Calculated properties

r2SCAN+rVV10 run on Si(100)-(2×1), with one H on each dimer atom, etch step H2O2(g) → H2O (near the surface, with no covalent bond to it) + O (on its neighbour Si and the site's own Si), with the surface's Si-Si (the named bond) parted (the first reaction of H2O2 near the Si-Si back bond of (*Si)2SiF2; once the site has reacted with 1 HF), 1.18 nm² cell (remark: not checked against measurements) finished: adsorption energy before reaction (negative if bound) = -0.35 eV, reaction energy (from the separated reactants to the product) = -5.64 eV